First-principles data

Formula & Space group & Case & Functional & Remark & Result \\
\hline
S-substituted reconstructed clean monoclinic HfO$_2$(001), with 8.5 S per nm² on O sites & - & recoil ejection of HfS4 from the surface, outward normal recoil on the HfS$_4$ moiety as a whole, bridging ligands shared with neighbours included, surface coordination 2 Hf-O/7 S-Hf, Hf 1.38 Å down from the highest atom, 1.06 nm² surface cell, 0 K & r2SCAN molecular dynamics & not checked against measurements; may be off, as the trajectory didn't conserve energy well; the threshold for a recoil of one of its atoms alone could be quite different & threshold recoil energy (at which the Hf leaves as HfS2) 16.9 eV \\
W(110) with 14.2 × 10¹⁴ F atoms/cm² adsorbed onto its 0.5 ML (2×1) phase of threefold-hollow O & - & simulation cell with a 1.13 nm² cross-section parallel to the surface & RPBE//r2SCAN+rVV10 & a rebuilt layer, which a real surface needn't reach; r2SCAN+rVV10 missed its lab check on level shifts & work function 6.01 eV; change in work function from the unmodified surface 1.16 eV \\
ScAl7N8 & Cm & Br on N's site, an ordered alloy, on the 2a site with 4 Al neighbours at a mean 1.94 Å & DD-RSH-CAM & - & transition level above valence band (+2/0) 5.60 eV; transition level below conduction band (+2/0) 0.40 eV \\
the reaction ScCp2Cl* → Sc(cyclo[CCHCHCHCH])CpCl* + H* on Al/Sc-terminated Al3Sc(111) precovered with 15.3 Al per nm² & - & 2.03 nm² cell & rev-vdW-DF2 & this method missed its lab check on clean surfaces' barriers; the surface itself rearranges; it binds differently on the clean surface & energy of the transition state less that on the clean surface, both relative to the gas 0.53 eV \\